- AlIn$_2$La$_6$ [P31m, no. 157], neutral Al-on-In antisite (Al$_{\mathrm{In}}$), 27 atoms per supercell, pure elements as reference: AM05 (remark: doubtful: it includes the strain energy of another functional's geometry) ΔE$_f$ 0.45 eV
- Y4Ag3Ga [R-3m], neutral Ag-on-Y antisite (next to 5 Ag and 3 Ga), 32-atom cell, from the pure elements: LDA (remark: doubtful: it includes the strain energy of another functional's geometry) ΔE$_f$ 1.45 eV
- InBr [Cmcm], neutral Li interstitial, 24-atom cell, Br-rich: PET-OMat-S (machine-learned potential) ΔE$_f$ -0.71 eV
- Ga$_2$In$_2$P$_3$As [P1, no. 1], neutral In-on-Ga antisite (In$_{\mathrm{Ga}}$) (site 4 of 4), 32 atoms per supercell, pure elements as reference: PBEsol ΔE$_f$ 0.37 eV
- Al$_5$Mn$_2$V [I4/mmm, no. 139], neutral vacancy on the Al sublattice (v$_{\mathrm{Al}}$) (next to 8 Al and 4 V), 32 atoms per supercell, pure elements as reference: SOGGA (remark: doubtful: it includes the strain energy of another functional's geometry) ΔE$_f$ 1.96 eV
- Zr2Sn3S3Se7 [Cm], neutral F interstitial, 30-atom cell, from the pure elements: PET-MAD-S 1.6+D3(BJ) (machine-learned potential) ΔE$_f$ -2.55 eV
- Ni$_4$Ca$_3$Si$_4$ [I$\bar{4}$3m, no. 217], neutral Si-on-Ni antisite (Si$_{\mathrm{Ni}}$), 33 atoms per supercell, pure elements as reference: r²SCAN+rVV10 ΔE$_f$ 1.08 eV
- CoY$_6$I$_{10}$ [P$\bar{1}$, no. 2], neutral Li interstitial (Li$_{\mathrm{i}}$), 34 atoms per supercell, pure elements as reference: r2SCAN ΔE$_f$ -0.73 eV